1. gas-phase ion-pair formation e⁻ + GaH2(NEt2) → GaH2⁻ + NEt2⁺ (rearranged) + e⁻: ωB97M-V//ωB97X-D3(BJ) (remark: not checked against measurements) thermochemical threshold energy at 0 K 7.26 eV
2. gas-phase dissociative attachment (e + W(CO)₄(PH₃) → PH₃ + W(CO)₄⁻): ωB97M-V//ωB97X-D3(BJ) (remark: not checked against measurements) thermochemical threshold energy at 0 K -0.29 eV
3. gas-phase ion-pair formation e⁻ + GeF4(NMe3) → GeF3(NMe3)⁺ + F⁻ + e⁻: ωB97M-V//ωB97X-D3(BJ) (remark: not checked against measurements) thermochemical threshold energy at 0 K 8.24 eV
4. fragmentation of a free InBr molecule into atomic indium and the Br⁻ anion upon electron capture: B2GP-PLYP-D3(BJ)//ωB97X-D3(BJ) (remark: not checked against measurements) thermochemical threshold energy at 0 K 0.68 eV